1. VOF (vanadium(III) oxyfluoride) [P21/c, monoclinic]: PBE density of states within about 0.4 eV of the Fermi level 0.280 states/eV per atom, spin polarisation near the Fermi level 99.37 %, largest spin moment on one atom 1.675 μB
2. PbSi11 [P3m1]: rVV10 (remark: doubtful) density of states within about 0.4 eV of the Fermi level 0.106 states/eV per atom